First-principles data

Formula  Symmetry  Functional  Result
La5Ni2Sn  I4/mcm  DFT (r2SCAN)  La 5d PDOS per atom integrated over occupied states 2.3; mean energy of the filled lanthanum 5d states measured from the Fermi level -1.60 eV; La 4f PDOS per atom integrated over occupied states 0.2; mean energy of the filled lanthanum 4f states measured from the Fermi level -1.27 eV; Ni 3d PDOS per atom integrated over occupied states 8.8; mean energy of the filled nickel 3d states measured from the Fermi level -1.92 eV
Ca3Zn(SeO3)4  I4_1/a  DFT (r2SCAN)  Zn 3d PDOS per atom integrated over occupied states 9.9; normalized first moment of the occupied Zn 3d projected density of states about the VBM -4.27 eV; Se 4p PDOS per atom integrated over occupied states 2.1; normalized first moment of the occupied Se 4p projected density of states about the VBM -4.56 eV; O 2p PDOS per atom integrated over occupied states 5.0; normalized first moment of the occupied O 2p projected density of states about the VBM -2.33 eV
Pb9O4Br10  P4/n  r²SCAN+rVV10  Br 4p PDOS per atom integrated over occupied states 5.4; normalized first moment of the occupied Br 4p projected density of states about the VBM -1.51 eV
NbNiCu  Imm2  DFT (r2SCAN)  Nb 4d PDOS per atom integrated over occupied states 4.5; mean energy of the filled niobium 4d states measured from the Fermi level -2.79 eV; Ni 3d PDOS per atom integrated over occupied states 8.8; mean energy of the filled nickel 3d states measured from the Fermi level -2.14 eV; Cu 3d PDOS per atom integrated over occupied states 9.6; mean energy of the filled copper 3d states measured from the Fermi level -3.68 eV
HfAl2Ge  I4/mmm  DFT (r2SCAN)  Hf 5d PDOS per atom integrated over occupied states 3.5; mean energy of the filled hafnium 5d states measured from the Fermi level -3.01 eV; Al 3p PDOS per atom integrated over occupied states 2.1; mean energy of the filled aluminum 3p states measured from the Fermi level -4.23 eV; Ge 4s PDOS per atom integrated over occupied states 1.3; mean energy of the filled germanium 4s states measured from the Fermi level -9.13 eV
Sr3LaTe4  Cmmm  r²SCAN+rVV10  La 5d PDOS per atom integrated over occupied states 2.1; La 4f PDOS per atom integrated over occupied states 0.2; mean energy of the filled lanthanum 4f states measured from the Fermi level -2.78 eV; Te 5s PDOS per atom integrated over occupied states 1.8; mean energy of the filled tellurium 5s states measured from the Fermi level -12.11 eV; Te 5p PDOS per atom integrated over occupied states 5.1
zirconium monotelluride  P4/nmm  r²SCAN+rVV10  Zr 4d PDOS per atom integrated over occupied states 3.2; mean energy of the filled zirconium 4d states measured from the Fermi level -2.62 eV; Te 5s PDOS per atom integrated over occupied states 1.7; mean energy of the filled tellurium 5s states measured from the Fermi level -12.45 eV; Te 5p PDOS per atom integrated over occupied states 4.3; mean energy of the filled tellurium 5p states measured from the Fermi level -4.18 eV
Sc6FeSn2  P-62m  DFT (r2SCAN)  Sc 3d PDOS per atom integrated over occupied states 1.8; mean energy of the filled scandium 3d states measured from the Fermi level -1.34 eV; Fe 3d PDOS per atom integrated over occupied states 6.7; mean energy of the filled iron 3d states measured from the Fermi level -2.53 eV; Sn 5s PDOS per atom integrated over occupied states 1.4; mean energy of the filled tin 5s states measured from the Fermi level -7.63 eV
Ba3SnTe4  P4/mmm  r²SCAN+rVV10  Ba 5p PDOS per atom integrated over occupied states 6.0; normalized first moment of the occupied Ba 5p projected density of states about the VBM -12.83 eV; Sn 5s PDOS per atom integrated over occupied states 1.9; normalized first moment of the occupied Sn 5s projected density of states about the VBM -5.87 eV; Sn 5p PDOS per atom integrated over occupied states 1.8; Te 5s PDOS per atom integrated over occupied states 1.8
TaNiB  Cmcm  DFT (r2SCAN)  Ta 5d PDOS per atom integrated over occupied states 4.0; mean energy of the filled tantalum 5d states measured from the Fermi level -3.58 eV; Ni 3d PDOS per atom integrated over occupied states 8.8; mean energy of the filled nickel 3d states measured from the Fermi level -2.09 eV; B 2p PDOS per atom integrated over occupied states 2.6; mean energy of the filled boron 2p states measured from the Fermi level -5.09 eV
Ba2CaAlGe2  Ibam  DFT (r2SCAN)  Ge 4p PDOS per atom integrated over occupied states 3.9; mean energy of the filled germanium 4p states measured from the Fermi level -2.18 eV
Rb2GaBS4  Fddd  r²SCAN+rVV10  Rb 4p PDOS per atom integrated over occupied states 6.0; normalized first moment of the occupied Rb 4p projected density of states about the VBM -10.32 eV; Ga 4s PDOS per atom integrated over occupied states 0.9; normalized first moment of the occupied Ga 4s projected density of states about the VBM -7.27 eV; Ga 4p PDOS per atom integrated over occupied states 1.7; B 2p PDOS per atom integrated over occupied states 2.3
SrMo2O4(AsO4)2  P2_1/c  DFT (r2SCAN)  Mo 4d PDOS per atom integrated over occupied states 3.4; normalized first moment of the occupied Mo 4d projected density of states about the VBM -3.88 eV; As 4s PDOS per atom integrated over occupied states 0.5; normalized first moment of the occupied As 4s projected density of states about the VBM -8.44 eV; As 4p PDOS per atom integrated over occupied states 1.1; normalized first moment of the occupied As 4p projected density of states about the VBM -4.65 eV
HfTi2  P-62m  DFT (r2SCAN)  Hf 5d PDOS per atom integrated over occupied states 3.2; mean energy of the filled hafnium 5d states measured from the Fermi level -1.76 eV; Ti 3d PDOS per atom integrated over occupied states 2.9; mean energy of the filled titanium 3d states measured from the Fermi level -1.35 eV
Hf2ZrCoIr2Al3  Amm2  DFT (r2SCAN)  Ir 5d PDOS per atom integrated over occupied states 8.0; mean energy of the filled iridium 5d states measured from the Fermi level -3.36 eV; Al 3p PDOS per atom integrated over occupied states 2.3; mean energy of the filled aluminum 3p states measured from the Fermi level -3.17 eV
Pt5AgGe  P4/mmm  DFT (r2SCAN)  Pt 5d PDOS per atom integrated over occupied states 9.0; mean energy of the filled platinum 5d states measured from the Fermi level -2.94 eV; Ag 4d PDOS per atom integrated over occupied states 9.8; mean energy of the filled silver 4d states measured from the Fermi level -4.33 eV; Ge 4s PDOS per atom integrated over occupied states 1.4; mean energy of the filled germanium 4s states measured from the Fermi level -9.93 eV